{"formula": "NiSc₇Br₁₂", "sg": "R3̄", "case": "neutral antisite nickel on the scandium sublattice (NiSc) (next to 6 Br), supercell of 40 atoms", "xc": "DFT (r2SCAN)", "theoretical width of the largest electronic gap close to E_F [eV]": 0.343, "theoretical energy separation between the highest filled and lowest empty states [eV]": 0.000}
{"formula": "AgKO₂", "sg": "Pmmm", "xc": "hybrid DFT (HSE06)", "theoretical width of the largest electronic gap close to E_F [eV]": 2.255, "theoretical energy separation between the highest filled and lowest empty states [eV]": 2.255}